Computed values

ZnCN₂ [I4̄2d], substitutional Cr impurity at the Zn site (Cr_Zn) by r2SCAN with HSE06 band edges => transition level above valence band (-1/-2) 4.56 eV, transition level below conduction band (-1/-2) 0.34 eV
monoclinic HfO2 [P21/c], Al on Hf's site next to Si on Hf's site by DFT (r2SCAN) (remark: some electrons of Al_Hf–Si_Hf(-3) may be the host's own) => transition level above valence band (-1/-3) 4.48 eV
Bi5O7(NO3) [P21/c], O vacancy, site 4e at 0.48 0.74 0.72 by hybrid DFT (HSE06) (remark: further charges may be stable) => transition level above valence band (+2/0) 2.44 eV, transition level below conduction band (+2/0) 1.47 eV
cubic AlSb, substitutional Sn impurity at the Sb site (Sn_Sb) by hybrid DFT (HSE06) (remark: further charges may be stable) => transition level above valence band (0/-1) 0.30 eV, transition level below conduction band (0/-1) 1.47 eV